When the (11-20) surface of Cs2FeF6 (P-3m1) (6.1 Å film) is calculated with DFT-PBEsol, the largest local magnetic moment (spin contribution) is 3.062 Bohr magnetons. We ran DFT-HSE06 on Ni substituting for Pt in Pt2B (P63/mmc) (1 in 16) and found that its electronic density of states near the Fermi level (within about 0.4 eV) is 0.380 states/eV per atom. We ran DFT-r2SCAN on Mn$_{3}$Co (Fm$\bar{3}$m) (remark: doubtful) and found that its electronic density of states near the Fermi level (within about 0.4 eV) is 0.739 states/eV per atom, its spin polarization near E$_{F}$ is 36.47 % and its largest local magnetic moment (spin contribution) is 3.225 Bohr magnetons. We ran DFT-PBEsol on PdPt3Te3Se5 (R3) (remark: doubtful: differences from other cells or methods may come from unequal k-meshes, smearings or other settings) and found that its Voigt–Reuss–Hill shear modulus is 32.16 GPa and its VRH-averaged elastic modulus E is 88.09 GPa. When the V$_{2}$RhC (11$\bar{2}$0) surface (P6$_{3}$/mmc) (7.1 Å film) is calculated with DFT-r2SCAN, the avg. NN distance r$_{NN}$ is 2.101 Å, the film thickness t from the outermost nuclear positions is 5.965 Å and the smallest interatomic separation is 1.939 Å. When a neutral N$_{\mathrm{i}}$ center in Pt$_{3}$In (C2/m) (32-atom cell) is calculated with DFT-HSE06, the electronic density of states near the Fermi level (within about 0.4 eV) is 0.391 states/eV per atom. We ran r2SCAN+D3(BJ) on Sr4Al2Ge2AsP (Pm) and found that its calculated energy gap is 0.4 eV. When the Pt$_{2}$Ga$_{2}$Al (0001) surface (P$\bar{3}$m1) (10.3 Å film) is calculated with DFT-r2SCAN, the avg. NN distance r$_{NN}$ is 2.543 Å, the film thickness t from the outermost nuclear positions is 8.675 Å and the smallest interatomic separation is 2.503 Å. We ran DFT (LDA) on a neutral Ti vacancy (site 6 of 7) in Ti7MoCN3 (Cm) (36-atom cell) and found that its electronic density of states near the Fermi level (within about 0.4 eV) is 0.619 states/eV per atom. We ran vdW-DF on a neutral Mg$_{\mathrm{Pd}}$ center in MgPdCuO$_{4}$ (Imma) (28-atom cell) (remark: doubtful: the run may have ended in a false, metastable or unconverged electronic or spin state) and found that its calculated ε(lowest unoccupied) − ε(highest occupied) is 0.000 eV. When the YPt$_{2}$Cu (100) surface (I4/mmm) (4.1 Å film) is calculated with HSE03, the work function is 3.7 eV. When the NbRh$_{5}$ (100) surface (Cmmm) (5.7 Å film) is calculated with HISS, the calculated energy gap is 0.0 eV. We ran DD-r2SCANH on the neutral phosphorus vacancy (VP) in Ca1 O8 P2 Ti1 (#12) (36-atom supercell) and found that its calculated widest gap in the density of states around E$_{F}$ is 4.811 eV, its calculated ε(lowest unoccupied) − ε(highest occupied) is 4.811 eV, its M$_{tot}$ per cell is 1 Bohr magnetons and its largest local magnetic moment (spin contribution) is 0.340 Bohr magnetons. When Hf$_{6}$InPb (P$\bar{6}$m2) is calculated with DFT-PBEsol, the K$_{0}$ is 115 GPa. When the Zr$_{2}$Sn (100) surface (P4/nmm) (8.1 Å film) is calculated with r2SCAN+rVV10, the surface energy γ is 2.0 J m-2. We ran DFT-HSE06 on YScAg4 (Cmmm) (remark: doubtful: it includes the strain energy of another functional's geometry) and found that its ΔH$_{f}$ is -0.3 eV/atom. We ran r2SCAN+rVV10 on TlHfSe$_{2}$Cl (P2$_{1}$/m) (remark: doubtful) and found that its effective mass of electrons is 0.72 m0. We ran DFT-PBEsol on Te substituting for Se (4-fold site) in La2Se3 (P21/m) (1 in 24) and found that its substitutional energy is 0.9 eV. We ran DFT-PBEsol on a neutral B$_{\mathrm{S}}$ center in Nb$_{4}$B$_{2}$SnS (P$\bar{6}$m2) (32-atom cell) (remark: doubtful: the average over energy may be far from the value at the Fermi level itself, and can even change the other way) and found that its electronic density of states near the Fermi level (within about 0.4 eV) is 0.396 states/eV per atom. When Zr$_{2}$TaSiC$_{4}$ (P3m1) is calculated with PET-MAD-S 1.6 (machine-learned potential), the softest optical mode frequency at q = 0 (negative if unstable) is 70.40 cm^-1. We ran DFT-r2SCAN on an In$_{\mathrm{Nb}}$ center in Ta$_{2}$NbMoSe$_{8}$ (P$\bar{6}$m2) (1 in 4) (remark: doubtful: it includes the strain energy of another functional's geometry) and found that its substitutional energy is 3.2 eV. We ran v2-sregTM on a neutral vanadium-on-Ta antisite defect (site 1 of 2) in VTa$_{2}$NbC$_{4}$ (I$\bar{4}$m2) (32-atom cell) and found that its electronic density of states near the Fermi level (within about 0.4 eV) is 0.426 states/eV per atom. We ran HSEsol on a (110)-oriented film of NbRuRhAl (about 8 Å thick) and found that its calculated energy gap is 0.0 eV. When the Ta$_{4}$W$_{2}$Mo$_{3}$ (10$\bar{1}$0) surface (P$\bar{3}$m1) (11.7 Å film) is calculated with DFT-HSE06, the electronic density of states near the Fermi level (within about 0.2 eV) is 0.627 states/eV per atom.